the reactant complex of the gas-phase ligand exchange Co(CH2CHCH2)(CO)3 + AlH3 → CoH(CO)3 + AlH2(CH2CHCH2), singlet by PW6B95-D3(BJ)//ωB97X-D3(BJ) (remark: not checked against measurements) → enthalpy minus the summed enthalpies of the isolated reactants, all at 298 K -49.3 kJ/mol
reactant complex (RC) for the ligand-exchange reaction RhF₆ + Si₂H₆ → RhHF₅ + SiH₃SiH₂F in the gas phase, quartet by r²SCAN-D4//ωB97X-D3(BJ) (remark: not checked against measurements) → enthalpy minus the summed enthalpies of the isolated reactants, all at 298 K -157.5 kJ/mol
reactant complex of the gas-phase ligand exchange SiH3N(CH3)2 + Zn(C2H5)2 → SiH2(CH2CH3)(N(CH3)2) + ZnH(C2H5), singlet by PBE0-D3(BJ)//ωB97X-D3(BJ) (remark: not checked against measurements) → enthalpy minus the summed enthalpies of the isolated reactants, all at 298 K -27.7 kJ/mol
complex formed between PtCl₂(CO)₂ and CH₃ prior to the gas-phase abstraction yielding PtCl(CO)₂ and CH₃Cl, doublet by ωB97M-V//ωB97X-D3(BJ) (remark: not checked against measurements; strong spin-orbit coupling is left out) → enthalpy minus the summed enthalpies of the isolated reactants, all at 298 K -24.1 kJ/mol
reactant complex of the gas-phase abstraction Ni(tmeda)Cl2 + CH3 → Ni(CH3N(CH2)CH2CH2N(CH3)CH3)Cl2 + CH4, doublet; tmeda: tetramethylethylenediamine by ωB97M-V//ωB97X-D3(BJ) (remark: not checked against measurements; spin-contaminated) → enthalpy minus the summed enthalpies of the isolated reactants, all at 298 K -54.2 kJ/mol
product adduct in the gas-phase ligand-exchange reaction of PtF₆ with AlH₃ to give PtHF₅ and AlH₂F, triplet by r²SCAN-D4//ωB97X-D3(BJ) (remark: not checked against measurements; strong spin-orbit coupling is left out) → enthalpy minus the summed enthalpies of the isolated reactants, all at 298 K -627.5 kJ/mol
encounter complex in the gas-phase addition reaction of WOCl₄ with N₂H₄ yielding W(NH₂NH)(OH)Cl₄, singlet by PBE0-D3(BJ)//ωB97X-D3(BJ) (remark: not checked against measurements) → enthalpy minus the summed enthalpies of the isolated reactants, all at 298 K -82.0 kJ/mol
pre-reactive complex for the oxidative addition reaction RhCl(PF₃) + NH₃ → RhH(NH₂)Cl(PF₃) in the gas phase, triplet by PW6B95-D3(BJ)//ωB97X-D3(BJ) (remark: not checked against measurements) → enthalpy minus the summed enthalpies of the isolated reactants, all at 298 K -88.3 kJ/mol
reactant complex of the gas-phase oxidative addition Ru(tmm)(CO)2 + Si2H6 → Ru(SiH3)2(tmm)(CO)2, singlet; tmm: trimethylenemethane by PBE0-D3(BJ)//ωB97X-D3(BJ) (remark: not checked against measurements) → enthalpy minus the summed enthalpies of the isolated reactants, all at 298 K -121.3 kJ/mol
product adduct in the gas-phase ligand-exchange reaction of MoCl₅ with AlI₃ to give MoCl₄I and AlClI₂, doublet by PW6B95-D3(BJ)//ωB97X-D3(BJ) (remark: not checked against measurements) → enthalpy minus the summed enthalpies of the isolated reactants, all at 298 K -127.4 kJ/mol
the reactant complex of the gas-phase insertion SiBr4 + SiH2 → SiH2BrSiBr3, singlet by PBE0-D3(BJ)//ωB97X-D3(BJ) (remark: not checked against measurements) → enthalpy minus the summed enthalpies of the isolated reactants, all at 298 K -42.8 kJ/mol
intermediate formed when TaF₅ undergoes gas-phase ligand exchange with AlH(CH₃)₂ to yield TaHF₄ and Al(CH₃)₂F, singlet, with both the old and the new bonds by ωB97M-V//ωB97X-D3(BJ) (remark: not checked against measurements) → enthalpy minus the summed enthalpies of the isolated reactants, all at 298 K -139.6 kJ/mol
reactant complex of the gas-phase reaction Si(CH3)3(NHSi(CH3)3) + Si(OH)3(Si(OH)3) → Si(CH3)3(Si(OH)3) + Si(CH3)3(NHSi(OH)3), singlet; second reactant: a molecular model of an oxygen vacancy, which is an Si-Si bond; surface modeled: silica by ωB97M-V//ωB97X-D3(BJ) (remark: not checked against measurements) → enthalpy minus the summed enthalpies of the isolated reactants, all at 298 K -45.1 kJ/mol
product complex of the gas-phase reaction HN(CH3)2 + Si(OH)3(Si(OH)3) → SiH(OH)3 + Si(OH)3(N(CH3)2), singlet; second reactant: a molecular model of an oxygen vacancy, which is an Si-Si bond; surface modeled: silica by PW6B95-D3(BJ)//ωB97X-D3(BJ) (remark: not checked against measurements) → enthalpy minus the summed enthalpies of the isolated reactants, all at 298 K -137.3 kJ/mol
the reactant complex of the gas-phase ligand exchange Si(CH3)3(N(CH3)2) + AlCl3 → SiCl(CH3)2(N(CH3)2) + Al(CH3)Cl2, singlet by ωB97M-V//ωB97X-D3(BJ) (remark: not checked against measurements) → enthalpy minus the summed enthalpies of the isolated reactants, all at 298 K -171.8 kJ/mol
reactant complex of the gas-phase abstraction Ir(EtCp)(cod) + CH3 → Ir(cyclo[C(CH2CH2)CHCHCHCH])(cod) + CH4, doublet; cod: 1,5-cyclooctadiene by PBE0-D3(BJ)//ωB97X-D3(BJ) (remark: not checked against measurements) → enthalpy minus the summed enthalpies of the isolated reactants, all at 298 K -2.8 kJ/mol
reactant complex of the gas-phase oxidative addition Ru(cymene) + H2O → RuH(cymene)(OH), triplet; cymene: p-cymene by PW6B95-D3(BJ)//ωB97X-D3(BJ) (ωB97X-V for some structures) (remark: not checked against measurements) → enthalpy minus the summed enthalpies of the isolated reactants, all at 298 K -44.0 kJ/mol
encounter complex in the gas-phase silyl-transfer reaction between RuCl₂(CO)₃ and Si₂H₆ yielding Ru(SiH₃)Cl(CO)₃ and SiH₃Cl, singlet by PBE0-D3(BJ)//ωB97X-D3(BJ) (remark: not checked against measurements) → enthalpy minus the summed enthalpies of the isolated reactants, all at 298 K -71.4 kJ/mol
an intermediate of the gas-phase ligand exchange Ir(Me-amd)(CO)2 + BH3 → IrH(CO)2 + BH2N(C(CH3)(NCH3))(CH3), singlet, with both the old and the new bonds; Me-amd: N,N'-dimethylacetamidinate by r²SCAN-D4//ωB97X-D3(BJ) (remark: not checked against measurements) → enthalpy minus the summed enthalpies of the isolated reactants, all at 298 K -237.7 kJ/mol
product complex of the gas-phase silylation Rh(C2H4)2(acac) + Si2H6 → Rh(C2H4)2(SiH3) + SiH3OC(CH3)(CHC(CH3)(O)), singlet; acac: acetylacetonate by PBE0-D3(BJ)//ωB97X-D3(BJ) (remark: not checked against measurements) → enthalpy minus the summed enthalpies of the isolated reactants, all at 298 K -124.5 kJ/mol
reactant complex of the gas-phase reaction HfCpCl3 + Si(OH)(CH3)(OSiH3)2 → Hf(OSi(CH3)(OSiH3)2)CpCl2 + HCl, singlet; second reactant: a molecular model of a silanol beside a methyl; surface modeled: a low-k organosilicate by PW6B95-D3(BJ)//ωB97X-D3(BJ) (remark: not checked against measurements) → enthalpy minus the summed enthalpies of the isolated reactants, all at 298 K -67.4 kJ/mol
product adduct in the gas-phase ligand-exchange reaction of MoOCl₃ with AlH₃ to give MoH(O)Cl₂ and AlH₂Cl, doublet by PW6B95-D3(BJ)//ωB97X-D3(BJ) (remark: not checked against measurements) → enthalpy minus the summed enthalpies of the isolated reactants, all at 298 K -203.0 kJ/mol
pre-reactive complex for the oxidative addition reaction Ni(PF₃)₃ + HCl → NiHCl(PF₃)₃ in the gas phase, singlet by ωB97M-V//ωB97X-D3(BJ) (remark: not checked against measurements) → enthalpy minus the summed enthalpies of the isolated reactants, all at 298 K -36.9 kJ/mol
complex formed between WCl₅ and CH₃ prior to the gas-phase abstraction yielding WCl₄ and CH₃Cl, triplet by PBE0-D3(BJ)//ωB97X-D3(BJ) (remark: not checked against measurements; strong spin-orbit coupling is left out) → enthalpy minus the summed enthalpies of the isolated reactants, all at 298 K -20.8 kJ/mol
intermediate formed when Pt(CH₂CHCH₂)₂ undergoes gas-phase ligand exchange with AlCl₃ to yield Pt(CH₂CHCH₂)Cl and Al(CH₂CHCH₂)Cl₂, singlet, with both the old and the new bonds by PBE0-D3(BJ)//ωB97X-D3(BJ) (remark: not checked against measurements) → enthalpy minus the summed enthalpies of the isolated reactants, all at 298 K -105.3 kJ/mol
product complex of the gas-phase reaction Al(CH3CH(CH3)O)(CH3)2 + Si(OH)(NH2)3 → Al(OSi(NH2)3)(CH3)2 + CH3CH(CH3)OH, singlet; second reactant: a molecular model of a silanol on nitride; surface modeled: silicon nitride by PBE0-D3(BJ)//ωB97X-D3(BJ) (remark: not checked against measurements) → enthalpy minus the summed enthalpies of the isolated reactants, all at 298 K -151.2 kJ/mol
the reactant complex of the gas-phase addition VOCl3 + NH3 → V(NH2)(OH)Cl3, singlet by ωB97M-V//ωB97X-D3(BJ) (remark: not checked against measurements) → enthalpy minus the summed enthalpies of the isolated reactants, all at 298 K -57.8 kJ/mol
the product complex of the gas-phase ligand exchange MoOF4 + AlCl3 → MoOClF3 + AlCl2F, singlet by r²SCAN-D4//ωB97X-D3(BJ) (ωB97X-V for some structures) (remark: not checked against measurements) → enthalpy minus the summed enthalpies of the isolated reactants, all at 298 K -134.0 kJ/mol
product adduct in the gas-phase ligand-exchange reaction of Pt(CH₃)₂(CO)₂ with BH₃ to give PtH(CH₃)(CO)₂ and BH₂CH₃, singlet by PW6B95-D3(BJ)//ωB97X-D3(BJ) (remark: not checked against measurements) → enthalpy minus the summed enthalpies of the isolated reactants, all at 298 K -103.7 kJ/mol
the product complex of the gas-phase protolysis Rh(CH2CHCH2)(CO)2 + HCl → RhCl(CO)2 + CH3CHCH2, singlet by ωB97M-V//ωB97X-D3(BJ) (remark: not checked against measurements) → enthalpy minus the summed enthalpies of the isolated reactants, all at 298 K -90.4 kJ/mol
complex between the products Ir(HCOO)(CO)₃ and CH₃CHCH₂ of the gas-phase Ir(CH₂CHCH₂)(CO)₃ + HCOOH protolysis, singlet by r²SCAN-D4//ωB97X-D3(BJ) (remark: not checked against measurements) → enthalpy minus the summed enthalpies of the isolated reactants, all at 298 K -71.1 kJ/mol
reactant complex of the gas-phase abstraction Ir(EtCp)(cod) + CH3 → Ir(cyclo[C(CHCH3)CHCHCHCH])(cod) + CH4, doublet; cod: 1,5-cyclooctadiene by r²SCAN-D4//ωB97X-D3(BJ) (remark: not checked against measurements) → enthalpy minus the summed enthalpies of the isolated reactants, all at 298 K -2.6 kJ/mol